DFT results

Calculations on a B substitutional next to a Sn substitutional in diamond (C) (charge 0, spin 1/2, about C3v symmetry, nucleus: C with 3 C at 1.50 to 1.51 Å and 1 Sn at 1.89 Å, 3.16 Å from the atom with the most spin, mean of 3 alike) with PBEsol on HSE06 geometries yield an isotropic ¹³C hyperfine coupling constant of 3.55 MHz, an axial component b of the carbon-13 hyperfine tensor (A∥ = a + 2b) of 3.94 MHz and a local spin population from Voronoi analysis of 0.030 electrons.
With r2SCAN on HSE06 geometries, we obtain for substitutional Al on the Si site next to substitutional Al on the Si site in 4H-SiC (#186) (4H polytype, charge -1, spin 1/2, on the hexagonal site of Si and the hexagonal site of Si, about Cs symmetry, nucleus: C with 2 Si at 1.83 to 1.84 Å and 2 Al at 2.00 Å, with the most spin) (remark: in a test radical the isotropic part was over 25% off the all-electron value) an isotropic ¹³C hyperfine coupling constant of 38.9 MHz and an axial component b of the carbon-13 hyperfine tensor (A∥ = a + 2b) of 29.9 MHz.